orthorhombic RbAu$_3$Tl (Cmcm) was studied in r2SCAN, where its formation energy from the elements equals -0.10 eV/atom.